Calculated properties

| compound | symmetry | case | theory | remark | result |
|---|---|---|---|---|---|
| Al$_2$Ir$_3$Mn | P4/mmm | Pb$_\text{Al}$ center, 1 in 8 | PBEsol | - | lattice parameter a 3.004 Å; unit-cell parameter c 9.234 Å; avg. dopant–NN distance (8 neighbors) 2.696 Å; lattice volume change on a per-atom basis 3.575 % |
| Co3NiCu4 | Fmm2 | - | PBEsol | - | formation enthalpy 0.15 eV per atom |
| AgScSn (10$\bar{1}$0) surface | P6$_3$mc | 3.9 Å film | r2SCAN | - | vacuum work function 4.10 eV |
| Pu2Pt | Pnma | (001) surface, 13.8 Å film | MACE-MPA-0 (machine-learned potential) | - | E$_{surf}$ 0.96 J/m² |
| HfSeTa | P4/nmm | - | r2SCAN+D3(BJ) | - | D(E) averaged from about 0.4 eV below to about 0.4 eV above E$_F$ 0.519 states/eV per atom |
| tetragonal GdCu2Ge2(100) surface | I4/mmm | 8.1 Å thick film | HSE06 | - | calculated band gap 0.00 eV |
| Mg3Si2 | - | (100) film, about 8 Å thick, with Zn for the outermost Mg | PBEsol | - | vacuum work function 3.88 eV |
| N$_2$V$_3$ (0001) surface | R$\bar{3}$c | 9.4 Å film | LDA | - | calculated band gap 0.00 eV |
| Ge$_2$InKO$_6$ (001) surface | C2/c | 5.4 Å film | HSE06 | - | E$_{surf}$ 0.96 J/m² |
| 6H-carborundum | P6$_3$mc | Cd$_\text{Si}$ center (site 3 of 3), 1 in 24 | PET-OMat-S (machine-learned potential) | - | energy of substitution 5.59 eV |
| N$_6$NbTi$_3$Zr$_2$ | P3m1 | Hf$_\text{Zr}$ center (site 1 of 2), 1 in 8 | r2SCAN+SOC | - | D(E) averaged from about 0.4 eV below to about 0.4 eV above E$_F$ 0.391 states/eV per atom |
| BaCuGa$_2$Pd | Cmme | Au$_\text{Pd}$ center, 1 in 6 | PBEsol | - | D(E) averaged from about 0.4 eV below to about 0.4 eV above E$_F$ 0.562 states/eV per atom |
| GaAl3N3P | Cm | Mg substituting for Al (site 4 of 6), 1 in 18 | MS-B86bl | doubtful: it includes the strain energy of another functional's geometry | energy of substitution 0.63 eV |
| SbTi$_3$ | Pm$\bar{3}$m | - | OFR2 | doubtful: it includes the strain energy of another functional's geometry | formation enthalpy -0.37 eV per atom |
| InP (indium monophosphide) | - | neutral O$_\text{i}$ center, 32-atom cell, In-rich | r2SCAN+D3(BJ) | doubtful: it includes the strain energy of another functional's geometry | energy of formation -1.31 eV |
| CeRuSn | C2/m | - | PBEsol | - | formation enthalpy -0.61 eV per atom |
| Fr2Pd3Te4 | Fmmm | (110) surface, 11.9 Å film | HSE06 | - | calculated band gap 0.39 eV |
| Al$_2$C$_2$Ti$_3$W | P3m1 | - | PBEsol | without LO-TO splitting | top zone-centre optical mode 700 cm⁻¹ |
| CoFe$_5$Mn$_2$ | I4/mmm | Au$_\text{Co}$ center, 1 in 4 | LDA | - | D(E) averaged from about 0.4 eV below to about 0.4 eV above E$_F$ 1.387 states/eV per atom; degree of spin polarisation around E$_F$ 24.59 %; total spin moment m$_s$ of the cell 54.97 μB; largest single-site spin moment (m$_{max}$) 2.053 μB |
| SrFe2PAs | I4mm | Ga substituting for As, 1 in 5 | PBEsol+DMFT | - | maximum dynamically screened moment of a d shell in the paramagnetic state 0.339 μB; largest instantaneous d-shell magnetic moment 1.751 μB |
| UPb2TeO8 | P21/c, no. 14 | - | LDA+U | - | calculated band gap 2.63 eV |
| AgCuF3 | Pnma | (100) surface, 5.5 Å film | HSE06 | doubtful: the cells may differ in a second way, such as a distortion that only some of them made, so their differences needn't come from the stated change | calculated band gap 2.78 eV |
| BiNbO$_4$ (bismuth orthoniobate) | C2/c | W$_\text{Nb}$ center, 1 in 4 | rMS-RPBEl | - | total spin moment m$_s$ of the cell 0.999 μB; largest single-site spin moment (m$_{max}$) 0.656 μB |
| In$_2$Sn$_5$ | Immm | - | r2SCAN | - | lattice parameter a 3.403 Å; b-axis length 4.557 Å; unit-cell parameter c 25.05 Å; density ρ 7.038 g/cm^3; average distance from each atom to its closest neighbor 3.202 Å; smallest interatomic separation 3.140 Å |